First-principles data

Crystal & Space group & Theory & Remark & Formation energy [eV per atom] \\
\hline
In2PSb & Pmn21 & WC & doubtful: it includes the strain energy of another functional's geometry & -0.09 \\
AlCu₂GaO₄ & Pmma, no. 51 & PBEsol & - & -1.74 \\